A neutral Rh antisite on the Nb site in Ni4RhNb (F-43m) (supercell of 24 atoms) was studied in LDA, where its electronic density of states near the Fermi level (within about 0.4 eV) equals 1.403 states/eV per atom, its net spin magnetic moment per cell equals 0.013 Bohr magnetons and its largest single-site spin moment (m_max) equals 0.003 Bohr magnetons.
Within TASK, a C-on-B substitution (5-fold site) in CsB3H8 (caesium octahydrotriborate) (Cmcm) (sublattice concentration 1/18) is found to have a net spin magnetic moment per cell of 1.006 Bohr magnetons and a largest single-site spin moment (m_max) of 0.273 Bohr magnetons.
Within PET-OMat-S (machine-learned potential), a neutral Zn monovacancy in Al3ZnCu4 (Pmma) (32-site supercell, all Δμ = 0 relative to the elemental phases) is found to have a formation enthalpy of 0.8 eV.
Within r2SCAN, a H-on-O substitution (site 1 of 3) in SiO2 (silicon dioxide) (Ama2) (sublattice concentration 1/32) is found to have a net spin magnetic moment per cell of 1 Bohr magnetons and a largest single-site spin moment (m_max) of 0.098 Bohr magnetons.
HfTlS2F (P21/m) was studied in HSE12 (remark: doubtful), where its electron effective mass m* equals 0.77 m_e.
the MgLiCl2Br(100) surface (P21/m) (12.5 Å slab) was studied in SG4, where its theoretical electronic band gap equals 4.9 eV.
Zn4SbP3I4 (Cm) was studied in PBEsol+D3, where its E_form equals -0.4 eV/atom.
A neutral Sb monovacancy (site 1 of 5) in Al4Ga2AsSb5 (C2) (36-site supercell, all Δμ = 0 relative to the elemental phases) was studied in r2SCAN+D3(BJ)-ATM (remark: doubtful: it includes the strain energy of another functional's geometry), where its formation enthalpy equals 3.7 eV.
the Pd2AsTe(010) surface (P21/c) (12.9 Å slab) was studied in r2SCAN, where its mean nearest-neighbour distance equals 2.536 Å, its separation of the film's two opposite outermost atomic planes equals 12.29 Å and its minimum atomic pair distance r_min equals 2.417 Å.
The (110) surface of Y2Sc3 (I4/mmm) (7.1 Å film) was studied in AM05, where its vacuum work function equals 2.2 eV.
Within TM, Fe substituting for Al in chalcopyrite CuAlS2 (I-42d) (1 in 8) is found to have a net spin magnetic moment per cell of 5 Bohr magnetons and a largest single-site spin moment (m_max) of 3.464 Bohr magnetons.
A neutral Au monovacancy in In2AuNa3 (Fd-3m) (24-site supercell, all Δμ = 0 relative to the elemental phases) was studied in r2SCAN, where its formation enthalpy equals 1.5 eV.
Neutral Cu in an interstitial position in InZnMoF6 (P312) (supercell of 27 atoms) was studied in LDA, where its net spin magnetic moment per cell equals 8.064 Bohr magnetons and its largest single-site spin moment (m_max) equals 2.456 Bohr magnetons.
the RuLa(11-20) surface (P63/mmc) (7.3 Å slab) was studied in HSE06, where its theoretical electronic band gap equals 0.0 eV.
Within LDA, Co3Fe5V8Ta8 (P422) (remark: doubtful: it includes the strain energy of another functional's geometry) is found to have an excess enthalpy over a mechanical mixture of P4/nbm TaVCo and P4/nbm TaVFe of -0.246 meV/atom.
A thin film exposing the (001) face of Sn2Lu (roughly 8 Å in thickness, outermost Lu sites occupied by Sc) was studied in HSE12s, where its electronic density of states near the Fermi level (within about 0.2 eV) equals 0.440 states/eV per atom.